According to HSE06+D3, C2H7N3O2 (P-1) (-1.2% biaxial strain in the (010) plane) has a calculated direct band gap of 5.190 eV, a strain energy of 0.436 meV/atom and a mean in-plane stress σ_∥ (positive = tensile) of -0.399 GPa. At the rVV10 level, Ge2H4O2SSe (Pc) (at 3 GPa) shows a calculated direct band gap of 2.441 eV. According to PBE0, RaAg2SiS4 (I222) (on the lattice of RaAg2SiSe4) has a calculated direct band gap of 3.482 eV. At the MN15-L level, CH3SiNO (Pnma) (at 4 GPa) shows a calculated direct band gap of 6.419 eV.